Computed values

HSE06 run on CaLa2As2 (P4/mbm, no. 127), (100) surface plane, 4.0 Å film finished: vacuum work function = 3.1 eV
WC run on ScBiTe3, neutral point defect V_Sc in a sheet, 35-atom cell (remark: doubtful) finished: vacuum work function = 5.8 eV
HSE06 run on Au4InSnSb2 (I4/mmm, no. 139), (100) surface plane, 14.1 Å film finished: vacuum work function = 4.5 eV
LDA run on Ti2Fe (I4/mmm), (110) surface, 8.3 Å film finished: vacuum work function = 4.1 eV
r2SCAN run on TaCo2NiSi5, (11-20) thin film, about 8 Å thick (on the ordered crystal's own axes), with Ir for the outermost Co finished: vacuum work function = 4.7 eV
HISS run on Nb2Co2In (P4/mbm, no. 127), (101) surface plane, 8.4 Å film finished: vacuum work function = 3.8 eV
SG4 run on Po (R-3m), (10-11) surface, 13.1 Å film finished: vacuum work function = 4.3 eV
LDA run on ZrTiGeSi3 (C2, no. 5), (100) surface plane, 6.5 Å film finished: vacuum work function = 4.3 eV
PBEsol run on NbNi3 (P63/mmc, no. 194), (0001) surface plane, 8.5 Å film finished: vacuum work function = 4.9 eV
r2SCAN run on ScAu5, (010) thin film, about 8 Å thick, with Cu for the outermost Au finished: vacuum work function = 3.7 eV
r2SCAN+rVV10 run on TiAl2 (Pmmn, no. 59), (100) surface plane, 6.2 Å film finished: vacuum work function = 3.7 eV
r2SCAN run on silver, (311) thin film, about 10 Å thick finished: vacuum work function = 4.1 eV
r2SCAN run on Hf2TiSe2Te4, neutral Ti-on-Te antisite (next to 3 Hf) in a sheet, 27-atom cell (remark: doubtful) finished: vacuum work function = 4.4 eV
LDA run on Ti4VPd3 (P4/mmm, no. 123), (110) surface plane, 4.1 Å film finished: vacuum work function = 3.9 eV
r2SCAN run on BaCu2Sb2 (P4/nmm, no. 129), (100) surface plane, 6.9 Å film finished: vacuum work function = 3.9 eV
HISS run on Fe2PtPdNi2 (P4/mmm, no. 123), (101) surface plane, 10.2 Å film (remark: doubtful) finished: vacuum work function = 4.4 eV
HISS run on PtIn5 (I4/mcm), (110) surface, 7.0 Å film finished: vacuum work function = 4.1 eV
PBEsol run on SrScHfPt2, (100) thin film, about 9 Å thick, with Au for the outermost Pt finished: vacuum work function = 3.6 eV
HISS run on ScZnIn (P63mc, no. 186), (11-20) surface plane, 4.5 Å film finished: vacuum work function = 4.2 eV
rev-vdW-DF2 run on Ba2Ca3Ag2 (C2/m, no. 12), (001) surface plane, 8.8 Å film finished: vacuum work function = 2.6 eV
r2SCAN+SOC run on BaSrMgPd (R3m), (11-20) surface, 11.4 Å film finished: vacuum work function = 2.7 eV
LDA run on Rb2RhCo2S4 (Fmmm, no. 69), (110) surface plane, 7.4 Å film finished: vacuum work function = 3.7 eV
r2SCAN run on BaGa2Ge2 (P-3m1, no. 164), (10-11) surface plane, 6.7 Å film (remark: doubtful) finished: vacuum work function = 3.3 eV
HSE06 run on MgSc3In2, (110) film, about 8 Å thick, with Ga for the outermost In finished: vacuum work function = 3.8 eV